Relaxed structures from a DFT study of Mo on Si's site at the C core of the Frank partial of vacancy type in SiC (P63mc)

They can include metastable forms and reference structures, such as a clean host or a free molecule. Learned potentials proposed many of the starting structures, and made any amorphous part.

The defect in the dipole's cell (C360MoSi359, net moment 2 μB), relaxed in r2SCAN:
720
Lattice="15.9459 -19.0004 0.0069 16.0182 19.0004 0.1043 0 0 12.3107" pbc="T T T"
C 15.937 -9.074 0.032
Si 19.473 -8.433 0.049
Si 10.671 -5.582 0.028
C 21.252 -8.995 0.051
C 14.2 -6.49 0.053
C 19.482 -6.546 0.072
Si 15.985 -5.93 0.07
Si 21.237 -5.866 0.075
C 16.035 -4.06 0.107
C 21.255 -4 0.095
C 10.738 -3.72 0.093
Si 17.798 -3.438 0.112
Si 12.566 -3.341 0.115
C 8.988 2.861 0.114
Si 21.249 3.989 0.148
C 10.688 5.603 0.115
Si 7.114 5.751 0.065
C 21.275 5.849 0.107
C 16.01 5.929 0.124
Si 12.457 6.373 0.119
Si 17.77 6.57 0.116
C 7.125 7.657 0.063
C 12.468 8.252 0.096
C 17.767 8.462 0.092
Si 10.659 8.68 0.086
Si 15.991 9.077 0.091
C 10.663 10.562 0.065
C 17.876 -1.565 0.152
C 12.697 -1.514 0.189
Si 10.986 -0.875 0.238
Si 16.136 -0.936 0.163
Si 21.36 -0.915 0.152
C 16.129 0.929 0.195
Si 14.393 1.548 0.209
Si 19.541 1.55 0.224
C 14.295 3.408 0.163
C 19.493 3.42 0.157
Si 10.734 3.744 0.152
Si 16.033 4.055 0.154
C 11.045 0.914 0.292
C 21.278 0.915 0.305
Si 9.224 1.018 0.389
Si 6.343 0.232 1.216
C 4.485 -0.356 1.34
C 25.257 0.46 1.345
C 8.004 -3.323 1.431
C 2.623 -2.901 1.444
Si 4.454 -2.307 1.417
Si 0.783 0.326 1.422
C 16.778 -16.751 1.466
C 18.614 -14.197 1.517
C 13.231 -14.038 1.499
Si 15.029 -13.487 1.511
Si 20.402 -13.512 1.545
C 15.041 -11.57 1.542
C 9.73 -11.101 1.52
Si 13.286 -10.823 1.537
C 7.944 -8.395 1.507
Si 11.518 -8.151 1.543
C 6.168 -5.676 1.477
Si 7.975 -5.231 1.47
Si 24.229 -1.105 1.539
C 30.888 -0.305 1.535
Si 27.183 0.531 1.477
C 6.344 2.289 1.472
Si 2.659 2.881 1.466
C 20.399 -11.584 1.572
Si 18.606 -10.994 1.56
C 18.598 -9.095 1.581
C 13.269 -8.932 1.557
C 23.925 -8.747 1.6
Si 16.831 -8.456 1.578
Si 22.119 -8.305 1.595
C 16.847 -6.568 1.606
C 22.118 -6.437 1.61
C 11.528 -6.271 1.565
Si 18.612 -5.937 1.615
Si 13.346 -5.835 1.597
Si 23.866 -5.712 1.6
C 18.65 -4.064 1.644
C 13.411 -3.986 1.647
C 23.844 -3.892 1.598
Si 20.399 -3.405 1.643
Si 9.824 -3.016 1.621
Si 25.497 -2.978 1.592
C 29.105 -2.934 1.566
C 27.363 2.521 1.561
Si 29.185 3.027 1.573
Si 8.037 3.307 1.627
Si 23.877 3.799 1.577
C 8.027 5.218 1.615
C 23.932 5.645 1.589
Si 25.753 6.002 1.602
Si 9.776 6.096 1.645
Si 20.414 6.507 1.644
C 9.796 7.98 1.627
Si 7.981 8.375 1.604
C 15.123 8.421 1.635
C 20.417 8.389 1.623
Si 23.993 8.719 1.611
Si 13.329 8.94 1.631
Si 18.655 9.076 1.626
C 13.319 10.84 1.608
C 18.641 10.976 1.607
Si 11.51 11.297 1.601
Si 22.203 11.413 1.603
Si 16.857 11.633 1.604
C 11.495 13.213 1.589
C 16.84 13.556 1.583
Si 13.215 14.087 1.581
Si 18.638 14.174 1.576
Si 14.966 16.755 1.554
Si 15.191 -3.419 1.655
C 15.282 -1.555 1.7
C 20.493 -1.545 1.684
Si 13.554 -0.917 1.726
Si 18.734 -0.938 1.695
Si 16.962 1.561 1.733
C 11.68 3.319 1.703
C 16.897 3.437 1.696
C 22.092 3.358 1.691
Si 13.411 3.988 1.696
Si 18.642 4.054 1.692
C 13.372 5.839 1.662
C 18.641 5.93 1.659
Si 15.125 6.535 1.658
C 9.953 -1.183 1.804
C 13.571 0.925 1.757
C 18.699 0.926 1.753
Si 11.83 1.504 1.807
Si 22.168 1.513 1.883
C 8.765 -0.07 2.038
C 7.281 -0.559 2.597
Si 24.478 1.274 2.832
Si 7.181 -2.512 2.905
Si 3.559 0.308 2.913
C 14.037 -16.691 3.003
Si 15.868 -16.096 3.011
C 15.91 -14.171 3.045
Si 12.38 -13.298 3.043
Si 8.848 -7.853 3.043
C 8.836 -5.954 3.025
Si 5.314 -4.948 3.008
C 5.344 -3.002 2.967
C 1.712 -0.323 2.951
C 28.055 -0.27 3.039
C 3.582 2.24 2.994
Si 5.399 2.913 3.02
Si 17.709 -13.553 3.059
C 17.715 -11.634 3.091
C 12.383 -11.385 3.071
Si 15.941 -10.969 3.086
Si 21.263 -10.881 3.119
Si 10.637 -10.571 3.062
C 15.937 -9.074 3.109
C 21.253 -8.994 3.128
C 10.602 -8.681 3.074
Si 14.181 -8.367 3.103
Si 19.474 -8.433 3.126
Si 24.798 -8.041 3.14
C 14.202 -6.49 3.132
C 24.8 -6.17 3.138
Si 15.986 -5.93 3.149
Si 10.665 -5.575 3.101
Si 26.52 -5.269 3.134
Si 22.992 -3.317 3.136
C 26.491 -3.339 3.128
Si 28.154 -2.334 3.1
C 23.156 -1.421 3.11
Si 29.956 0.356 3.071
C 24.697 3.092 3.095
Si 26.542 3.324 3.111
C 5.379 4.876 3.074
C 26.6 5.246 3.136
Si 7.115 5.749 3.14
Si 23.073 6.327 3.14
C 7.125 7.655 3.139
C 23.075 8.2 3.148
C 10.663 10.562 3.142
C 21.304 10.846 3.145
C 15.974 10.981 3.147
Si 14.174 11.551 3.142
Si 19.538 11.586 3.142
C 14.146 13.493 3.122
C 19.528 13.507 3.12
Si 15.927 14.188 3.118
C 15.899 16.118 3.095
Si 17.723 16.751 3.083
C 19.482 -6.546 3.15
Si 21.237 -5.866 3.153
C 16.038 -4.06 3.186
C 21.255 -4 3.173
C 10.715 -3.71 3.154
Si 17.8 -3.438 3.19
Si 12.555 -3.338 3.186
C 17.876 -1.565 3.23
Si 16.136 -0.936 3.241
Si 21.36 -0.915 3.229
C 8.988 2.864 3.192
C 14.295 3.408 3.24
C 19.493 3.42 3.235
Si 10.734 3.744 3.229
Si 21.249 3.988 3.225
Si 16.033 4.055 3.231
C 10.688 5.603 3.192
C 21.275 5.849 3.185
C 16.01 5.929 3.201
Si 12.458 6.373 3.196
Si 17.77 6.57 3.194
C 12.468 8.252 3.174
C 17.768 8.463 3.169
Si 10.659 8.68 3.163
Si 21.321 8.955 3.157
Si 15.991 9.077 3.169
C 12.694 -1.512 3.267
Si 10.983 -0.872 3.316
C 16.129 0.929 3.272
Si 14.393 1.549 3.285
Si 19.541 1.55 3.302
C 11.044 0.916 3.371
C 21.278 0.915 3.383
Si 9.223 1.023 3.469
Si 6.349 0.236 4.292
C 4.486 -0.354 4.418
C 25.257 0.46 4.423
C 16.777 -16.751 4.543
Si 7.973 -5.225 4.543
C 7.998 -3.315 4.479
C 2.622 -2.9 4.519
Si 4.451 -2.305 4.491
Si 0.782 0.326 4.498
C 6.344 2.295 4.55
Si 2.657 2.883 4.54
C 18.613 -14.196 4.593
C 13.231 -14.038 4.577
Si 15.029 -13.487 4.589
Si 20.4 -13.508 4.617
C 15.041 -11.569 4.619
C 20.398 -11.582 4.647
C 9.73 -11.101 4.597
Si 18.605 -10.993 4.637
Si 13.286 -10.823 4.614
C 13.268 -8.932 4.634
C 7.944 -8.392 4.58
Si 11.516 -8.149 4.618
C 11.525 -6.268 4.638
C 6.166 -5.674 4.556
C 29.106 -2.934 4.643
Si 24.229 -1.105 4.617
C 30.887 -0.306 4.612
Si 27.183 0.531 4.555
C 27.363 2.521 4.639
Si 14.966 16.755 4.63
C 18.598 -9.094 4.658
C 23.925 -8.747 4.677
Si 16.831 -8.456 4.655
Si 22.118 -8.305 4.673
C 16.847 -6.568 4.684
C 22.118 -6.437 4.688
Si 18.612 -5.937 4.693
Si 13.344 -5.833 4.672
Si 23.866 -5.712 4.678
C 18.65 -4.064 4.722
C 13.406 -3.985 4.718
C 23.844 -3.892 4.676
Si 15.189 -3.419 4.729
Si 20.399 -3.405 4.721
Si 9.818 -3.012 4.692
Si 25.497 -2.978 4.67
Si 29.185 3.027 4.651
Si 8.037 3.313 4.703
Si 23.877 3.799 4.655
C 8.026 5.221 4.691
C 23.932 5.645 4.667
C 13.372 5.84 4.74
C 18.641 5.93 4.736
Si 25.753 6.002 4.679
Si 9.776 6.097 4.722
Si 15.126 6.535 4.736
Si 20.414 6.507 4.721
C 9.796 7.981 4.704
Si 7.981 8.375 4.681
C 15.123 8.421 4.712
C 20.417 8.389 4.7
Si 23.993 8.72 4.687
Si 13.329 8.94 4.708
Si 18.655 9.077 4.704
C 13.319 10.84 4.685
C 18.641 10.976 4.685
Si 11.51 11.297 4.679
Si 22.203 11.414 4.681
Si 16.857 11.633 4.682
C 11.495 13.213 4.666
C 16.84 13.556 4.66
Si 13.215 14.087 4.658
Si 18.637 14.174 4.654
C 15.28 -1.555 4.778
C 20.493 -1.545 4.762
Si 13.552 -0.917 4.803
Si 18.734 -0.938 4.773
C 13.573 0.925 4.833
C 18.698 0.927 4.83
Si 16.961 1.561 4.81
C 11.681 3.319 4.781
C 16.896 3.437 4.774
C 22.092 3.358 4.769
Si 13.412 3.988 4.774
Si 18.642 4.054 4.769
C 9.948 -1.178 4.884
Si 11.834 1.504 4.883
Si 22.168 1.513 4.961
C 8.764 -0.059 5.117
C 7.28 -0.547 5.681
Si 24.478 1.274 5.909
C 5.339 -3.001 6.041
Si 7.173 -2.507 5.968
C 1.71 -0.322 6.027
Si 3.555 0.312 5.987
C 14.038 -16.691 6.08
Si 15.869 -16.096 6.088
C 15.911 -14.171 6.122
Si 17.71 -13.553 6.136
Si 12.381 -13.298 6.121
C 12.384 -11.385 6.148
Si 10.638 -10.572 6.139
Si 8.85 -7.858 6.117
C 8.84 -5.964 6.093
Si 5.313 -4.948 6.087
C 28.056 -0.27 6.116
Si 29.956 0.356 6.149
C 3.579 2.245 6.069
Si 5.391 2.935 6.088
C 5.375 4.888 6.147
C 17.716 -11.634 6.169
Si 15.942 -10.968 6.164
Si 21.263 -10.882 6.196
C 15.937 -9.074 6.187
C 21.252 -8.994 6.206
C 10.603 -8.682 6.15
Si 14.18 -8.367 6.18
Si 19.473 -8.433 6.204
Si 24.798 -8.041 6.217
C 14.2 -6.489 6.208
C 19.483 -6.546 6.228
C 24.8 -6.17 6.216
Si 15.985 -5.93 6.226
Si 21.237 -5.866 6.23
Si 10.666 -5.576 6.175
Si 26.521 -5.269 6.212
C 10.722 -3.711 6.221
Si 22.992 -3.317 6.214
C 26.492 -3.339 6.206
Si 28.155 -2.334 6.177
C 23.157 -1.421 6.188
C 24.697 3.092 6.172
Si 26.542 3.324 6.189
C 26.6 5.246 6.213
Si 7.114 5.753 6.216
Si 23.074 6.328 6.217
C 7.125 7.658 6.217
C 23.076 8.202 6.225
C 17.767 8.462 6.246
Si 10.659 8.681 6.241
Si 21.32 8.954 6.234
Si 15.991 9.077 6.246
C 10.663 10.562 6.22
C 21.303 10.844 6.221
C 15.973 10.981 6.224
Si 14.174 11.551 6.22
Si 19.538 11.586 6.22
C 14.145 13.493 6.2
C 19.527 13.507 6.198
Si 15.926 14.188 6.195
C 15.895 16.117 6.17
Si 17.716 16.752 6.157
C 16.035 -4.06 6.262
C 21.255 -4 6.251
Si 17.798 -3.438 6.267
Si 12.558 -3.338 6.26
C 17.876 -1.565 6.307
C 12.691 -1.512 6.345
Si 16.136 -0.936 6.318
Si 21.36 -0.915 6.307
C 16.129 0.929 6.35
C 8.992 2.875 6.268
C 14.295 3.408 6.318
C 19.493 3.42 6.313
Si 10.736 3.749 6.307
Si 21.249 3.989 6.303
Si 16.033 4.055 6.309
C 10.689 5.606 6.27
C 21.275 5.849 6.262
C 16.01 5.929 6.279
Si 12.458 6.375 6.274
Si 17.77 6.57 6.271
C 12.468 8.253 6.252
Si 10.977 -0.873 6.394
C 11.053 0.916 6.447
Si 14.393 1.549 6.363
Si 19.541 1.55 6.379
C 21.277 0.915 6.461
Si 9.239 1.043 6.54
Si 6.323 0.305 7.343
C 8.025 -3.362 7.495
C 4.482 -0.346 7.492
C 25.257 0.46 7.501
C 16.778 -16.751 7.621
C 6.164 -5.682 7.632
Si 7.974 -5.247 7.613
C 2.61 -2.899 7.592
Si 4.437 -2.304 7.561
Si 0.784 0.326 7.577
Si 27.183 0.531 7.633
C 6.33 2.33 7.611
Si 2.659 2.883 7.619
C 18.614 -14.196 7.671
C 13.232 -14.038 7.655
Si 15.03 -13.487 7.666
Si 20.401 -13.509 7.698
C 15.041 -11.57 7.697
C 20.399 -11.583 7.727
C 9.731 -11.1 7.674
Si 18.606 -10.993 7.715
Si 13.286 -10.823 7.692
C 18.598 -9.094 7.736
C 13.268 -8.932 7.711
Si 16.83 -8.456 7.733
C 7.946 -8.391 7.658
Si 11.516 -8.15 7.696
C 11.524 -6.269 7.714
Si 13.343 -5.834 7.749
Si 25.497 -2.978 7.748
C 29.107 -2.934 7.721
Si 24.229 -1.105 7.695
C 30.888 -0.306 7.69
C 27.364 2.521 7.717
Si 29.185 3.026 7.729
Si 23.877 3.799 7.733
C 23.932 5.645 7.744
C 11.495 13.213 7.744
C 16.838 13.555 7.737
Si 13.216 14.087 7.736
Si 18.635 14.173 7.732
Si 14.967 16.755 7.708
C 23.924 -8.747 7.755
Si 22.118 -8.305 7.75
C 16.846 -6.567 7.761
C 22.118 -6.437 7.766
Si 18.612 -5.937 7.77
Si 23.866 -5.712 7.756
C 18.649 -4.064 7.799
C 13.404 -3.985 7.796
C 23.845 -3.891 7.753
Si 15.187 -3.419 7.807
Si 20.399 -3.405 7.798
Si 9.827 -3.022 7.765
C 20.493 -1.545 7.84
Si 8.036 3.318 7.779
C 22.092 3.358 7.846
Si 18.642 4.054 7.847
C 8.026 5.225 7.769
C 13.372 5.84 7.818
C 18.641 5.93 7.814
Si 25.753 6.002 7.757
Si 9.776 6.099 7.8
Si 15.125 6.535 7.814
Si 20.414 6.507 7.799
C 9.796 7.982 7.782
Si 7.981 8.376 7.759
C 15.123 8.422 7.79
C 20.417 8.389 7.777
Si 23.994 8.72 7.765
Si 13.329 8.94 7.786
Si 18.654 9.075 7.781
C 13.319 10.84 7.763
C 18.64 10.973 7.761
Si 11.51 11.297 7.756
Si 22.201 11.409 7.758
Si 16.857 11.632 7.759
C 15.28 -1.555 7.854
Si 13.553 -0.917 7.88
Si 18.734 -0.938 7.85
C 13.573 0.925 7.912
C 18.698 0.927 7.908
Si 16.961 1.561 7.888
C 11.679 3.32 7.859
C 16.896 3.437 7.852
Si 13.411 3.989 7.852
C 9.931 -1.176 7.967
Si 11.833 1.505 7.964
Si 22.168 1.513 8.038
C 8.777 0.011 8.17
C 7.289 -0.338 8.747
Si 24.478 1.274 8.987
C 5.257 -3.03 9.123
Mo 7.218 -2.388 9.118
C 1.713 -0.322 9.107
Si 3.56 0.312 9.069
C 3.581 2.245 9.15
C 14.038 -16.691 9.158
Si 15.87 -16.097 9.166
C 15.911 -14.171 9.2
Si 17.71 -13.553 9.215
Si 12.381 -13.298 9.199
C 17.716 -11.635 9.247
C 12.384 -11.385 9.226
Si 15.942 -10.969 9.242
Si 10.638 -10.572 9.217
C 10.603 -8.682 9.228
Si 8.851 -7.857 9.198
C 8.838 -5.961 9.178
Si 5.308 -4.963 9.162
C 28.056 -0.27 9.194
Si 29.957 0.356 9.227
Si 5.395 2.927 9.174
C 5.378 4.883 9.231
Si 17.72 16.752 9.239
Si 21.263 -10.882 9.275
C 15.936 -9.074 9.265
C 21.252 -8.995 9.284
Si 14.18 -8.367 9.258
Si 19.473 -8.433 9.282
Si 24.798 -8.041 9.295
C 14.199 -6.489 9.286
C 19.482 -6.546 9.306
C 24.8 -6.17 9.294
Si 15.984 -5.93 9.303
Si 21.237 -5.866 9.308
Si 10.666 -5.578 9.254
Si 26.521 -5.269 9.29
C 16.035 -4.06 9.34
C 21.255 -4 9.328
C 10.719 -3.714 9.306
Si 17.798 -3.438 9.345
Si 12.556 -3.339 9.339
Si 22.992 -3.317 9.292
C 26.492 -3.339 9.283
Si 28.156 -2.334 9.255
C 23.156 -1.421 9.266
C 24.697 3.092 9.25
Si 26.542 3.325 9.266
C 26.601 5.246 9.291
C 10.688 5.606 9.348
Si 7.115 5.752 9.296
C 21.275 5.849 9.34
Si 23.074 6.328 9.295
Si 17.77 6.57 9.349
C 7.126 7.657 9.296
C 23.076 8.202 9.302
C 12.468 8.252 9.329
C 17.768 8.462 9.325
Si 10.659 8.681 9.319
Si 21.32 8.953 9.312
Si 15.991 9.077 9.324
C 10.663 10.562 9.298
C 21.302 10.842 9.3
C 15.973 10.98 9.302
Si 14.174 11.551 9.298
Si 19.534 11.581 9.298
C 14.145 13.493 9.278
C 19.519 13.496 9.276
Si 15.926 14.187 9.273
C 15.897 16.117 9.251
C 17.876 -1.565 9.384
C 12.692 -1.513 9.42
Si 16.136 -0.936 9.395
Si 21.36 -0.915 9.385
C 16.129 0.929 9.428
Si 14.393 1.549 9.442
C 8.985 2.876 9.35
C 14.295 3.408 9.396
C 19.493 3.42 9.39
Si 10.734 3.748 9.386
Si 21.249 3.989 9.381
Si 16.033 4.055 9.387
C 16.01 5.929 9.357
Si 12.458 6.374 9.352
Si 10.979 -0.873 9.472
C 11.051 0.917 9.53
C 21.278 0.915 9.538
Si 19.541 1.55 9.457
Si 9.234 1.043 9.626
Si 6.355 0.291 10.446
C 4.492 -0.344 10.574
C 25.257 0.46 10.578
C 16.779 -16.751 10.699
C 18.615 -14.197 10.75
C 13.232 -14.038 10.732
Si 15.03 -13.488 10.744
C 7.947 -8.392 10.738
C 6.167 -5.683 10.71
Si 7.986 -5.262 10.719
C 2.609 -2.899 10.684
Si 4.435 -2.302 10.66
Si 0.784 0.325 10.656
Si 27.184 0.531 10.711
C 6.339 2.312 10.714
Si 2.659 2.882 10.699
Si 20.402 -13.511 10.778
C 15.042 -11.57 10.775
C 20.4 -11.584 10.805
C 9.731 -11.101 10.752
Si 18.606 -10.994 10.793
Si 13.286 -10.823 10.769
C 18.598 -9.095 10.814
C 13.268 -8.932 10.789
C 23.925 -8.747 10.833
Si 16.83 -8.456 10.811
Si 22.118 -8.305 10.828
Si 11.516 -8.151 10.774
C 16.846 -6.567 10.838
C 22.118 -6.437 10.844
C 11.525 -6.269 10.794
Si 18.612 -5.937 10.848
Si 13.344 -5.834 10.828
Si 23.866 -5.712 10.833
C 23.844 -3.892 10.831
C 8.067 -3.4 10.76
Si 25.497 -2.978 10.825
C 29.106 -2.934 10.799
Si 24.229 -1.105 10.772
C 30.888 -0.306 10.768
C 27.364 2.521 10.794
Si 29.185 3.026 10.806
Si 23.877 3.799 10.81
C 8.026 5.224 10.849
C 23.932 5.645 10.822
Si 25.753 6.002 10.834
Si 7.981 8.375 10.837
Si 23.994 8.72 10.843
C 13.319 10.84 10.841
C 18.64 10.972 10.841
Si 11.51 11.297 10.834
Si 22.201 11.409 10.837
Si 16.857 11.632 10.838
C 11.495 13.213 10.822
C 16.838 13.555 10.817
Si 13.215 14.087 10.813
Si 18.635 14.173 10.81
Si 14.967 16.755 10.787
C 18.649 -4.064 10.877
C 13.405 -3.985 10.875
Si 15.188 -3.419 10.885
Si 20.398 -3.405 10.876
Si 9.854 -3.037 10.877
C 15.281 -1.555 10.932
C 20.493 -1.545 10.917
Si 18.734 -0.938 10.928
Si 8.035 3.318 10.864
C 11.68 3.32 10.937
C 16.897 3.437 10.929
C 22.092 3.358 10.924
Si 13.411 3.988 10.929
Si 18.642 4.054 10.925
C 13.372 5.84 10.896
C 18.64 5.93 10.892
Si 9.776 6.098 10.878
Si 15.125 6.535 10.892
Si 20.414 6.507 10.877
C 9.796 7.981 10.86
C 15.123 8.421 10.868
C 20.417 8.389 10.856
Si 13.329 8.94 10.864
Si 18.654 9.075 10.86
C 9.959 -1.193 11.037
Si 13.553 -0.918 10.958
C 13.573 0.924 10.991
C 18.698 0.927 10.986
Si 11.835 1.505 11.042
Si 16.961 1.561 10.966
Si 22.168 1.513 11.116
C 8.775 -0.08 11.267
C 7.296 -0.576 11.796
Si 3.561 0.311 12.145
Si 24.478 1.274 12.064
C 14.038 -16.691 12.236
Si 15.87 -16.096 12.244
Si 5.315 -4.951 12.239
C 5.346 -3.005 12.202
Si 7.189 -2.531 12.156
C 1.713 -0.322 12.185
C 3.581 2.243 12.23
C 15.911 -14.171 12.278
Si 17.71 -13.553 12.293
Si 12.381 -13.298 12.276
C 17.716 -11.635 12.325
C 12.384 -11.386 12.304
Si 15.942 -10.969 12.319
Si 10.638 -10.573 12.295
C 10.605 -8.684 12.308
Si 14.18 -8.367 12.336
Si 8.852 -7.864 12.282
C 8.846 -5.975 12.27
Si 28.155 -2.334 12.333
C 23.156 -1.421 12.343
C 28.056 -0.27 12.272
Si 29.956 0.356 12.304
Si 5.396 2.922 12.258
C 24.697 3.092 12.328
Si 26.542 3.324 12.344
C 5.378 4.88 12.311
C 15.895 16.118 12.331
Si 17.716 16.752 12.321
Si 21.263 -10.882 12.353
Si 24.798 -8.041 12.373
C 24.8 -6.17 12.371
Si 26.521 -5.269 12.367
Si 22.992 -3.317 12.369
C 26.492 -3.339 12.361
C 26.6 5.246 12.368
Si 23.074 6.328 12.373
C 23.076 8.201 12.38
Si 21.321 8.954 12.391
C 21.303 10.843 12.379
C 15.973 10.98 12.38
Si 14.173 11.551 12.376
Si 19.538 11.585 12.375
C 14.145 13.493 12.356
C 19.528 13.506 12.352
Si 15.926 14.188 12.351
